a single Au adatom on monolayer 1T-SnS2 / rev-vdW-DF2 (remark: the same calculation in r2SCAN+rVV10 missed its lab check on barriers) / adatom migration barrier for hopping in the most favourable direction: 0.609 eV
adsorbed magnesium cluster of 6 atoms on clean InP(110), lowest in energy among the heaped or upright isomers / r2SCAN+rVV10 / shortest Mg-Mg internuclear distance in the cluster: 2.97 angstrom / nearest-neighbor distance to a surface P atom: 2.55 angstrom / cluster net charge from Bader analysis: 6.10 e / net spin magnetisation of the cluster by Hirshfeld partitioning: 1.4 μ_B / cluster adhesion energy referenced to the unrelaxed gas-phase cluster in its supported shape (positive means bound): 8.65 eV
Si dangling bond (two O neighbors and one Si neighbor) near the interface between SiO2 and Si0.75Ge0.25(110) pseudomorphically strained to Si, 1.4 Å into the amorphous SiO2 from interface 1, total charge 0, reaction: Si-Cl + H2O → Si-OH + HCl / RPBE (remark: one path at one site in one model; a higher saddle may be missing; not checked against measurements) / energy barrier from the initial state to the transition state: 0.85 eV / reverse reaction barrier: 0.93 eV
polar orthorhombic (Pca21) HfO2 with Y on 6.25% of the cation sites and compensating vacancies on 1.56% of the O sites, (001) film at -1% biaxial strain, one quasi-random Hf30Y2O63 cell, uniform polarization reversal with oxygen crossing the cation planes, through Pbcm / LDA (remark: the same calculation in r2SCAN+rVV10 missed its lab check; real films switch at far lower fields) / Ec (intrinsic, max. path slope, forward): 21.3 MV/cm / intrinsic coercive field from the maximum slope of the switching path, backward: 22.4 MV/cm
ScF3(100) at its fivefold site, ligand transfer F* + In(CH3)3 → CH3* + InF(CH3)2, which hands CH3 to a top Sc atom (originally bonded to 5 F), simulation cell with a 1.62 nm² cross-section parallel to the surface / HSE06-D3(BJ)//r2SCAN+rVV10 (remark: not checked against measurements; the product has a lower form) / E_rxn, isolated reactants to isolated products: 1.95 eV
MgZnO2 (Pmc21) with In on 12.5% of the Mg sites (2.6×10²¹ cm⁻³), ordered alloy, periodic array of neutral dopants, at the undoped r2SCAN lattice, no spin-orbit coupling / HSE06 on r2SCAN geometries (remark: not checked against measurements) / electron Fermi energy (EF − Ec) with the donors replaced by host atoms and their electrons compensated by jellium: 1.692 eV
GaN, Ca_Ga-H_i associate, energetically preferred configuration in each charge state / HSE06 (remark: not checked against measurements) / formation enthalpy change ΔHf of the defect (q = +1, EF = E_VBM) at -1.5% hydrostatic volumetric strain: 260 meV / formation enthalpy change ΔHf of the defect (q = +1, EF = E_VBM) at +1.5% hydrostatic volumetric strain: -256 meV / strain-induced shift in formation energy for the lowest-energy defect orientation, uniaxial stress along [100], -1% strain, q = +1, EF = E_VBM: 135 meV / strain-induced shift in formation energy for the lowest-energy defect orientation, uniaxial stress along [100], +1% strain, q = +1, EF = E_VBM: -79 meV
the gas-phase protolysis TaH3Cp2 + CH3C(O)OH → TaH3(CH3C(O)O)Cp + CpH / ωB97M-V//ωB97X-D3(BJ) (remark: this method missed its lab check on activation energies; part of the path wasn't followed, so the barrier may be higher) / enthalpic barrier at 298 K from infinitely separated reactants along the singlet reaction path: 156.4 kJ mol⁻¹
Mn at the Σ7 (321)[-111] symmetric tilt grain boundary in fcc Cu, substituting for Cu, 1.05 solute atoms per nm² / r²SCAN / closest Mn-Cu approach: 2.53 angstrom / q_Bader(Mn solute): 0.80 e / change in grain boundary normal expansion with respect to the clean boundary: 0.03 angstrom / local magnetic moment on the Mn solute: 4.12 μ_B
amorphous In-Ga-Zn-O (In:Ga:Zn = 5:1:6), O atom (bonded to 2 In and 1 Ga; 3.77 Å from the defect) at an O vacancy with one H 2.6 Å away (charge -1; as H on metal; the missing O was bonded to 2 In and 2 Zn; the metals nearest to the vacant site are In at 1.6 Å, In at 1.9 Å, Zn at 2.6 Å, Zn at 2.7 Å and Zn at 2.9 Å) / r²SCAN (remark: such values missed their lab check; a learned potential made the glass; it may ionize in a larger cell; metals trap two of the electrons, and in HSE06 such forms are almost never as stable as charge +1) / ¹⁷O quadrupole coupling constant (C_Q): -5.53 MHz / ηQ: 0.86
splitting of surface-bound SiH3Cl into surface-bound SiH3 and Cl on the Co/Si-terminated (100) face of CoSi already carrying 3.4 CO adsorbates per square nanometer, 1.17 nm² of surface per periodic cell / r2SCAN+rVV10//rev-vdW-DF2 (remark: the same calculation in rev-vdW-DF2 missed its lab check on clean surfaces' barriers; the barrier may be too high, as the path starts above the reactants' lowest state; the slab's lower magnetic state isn't used; the clean surface's value is doubtful) / ΔETS relative to the clean surface (gas-phase reference for both): -0.08 eV
C dangling bond back-bonded to three Si atoms near the Al2O3/4H-SiC(0001) interface, 0.9 Å into the 4H-SiC from interface 2, the C face, (000-1), of 4H-SiC against Al2O3, total charge 0, reaction: C-H + H′2 → C-H′ + HH′ / RPBE (remark: one path at one site in one model; the same calculation in HSE06 missed its lab check) / energy of the initial state with respect to a lone neutral passivated site and a free H2 molecule: 1.17 eV / relative energy of the transition structure (zero: neutral passivated defect alone + gaseous H2): 2.48 eV / final-state energy relative to the isolated neutral passivated site and gas-phase H2: 1.17 eV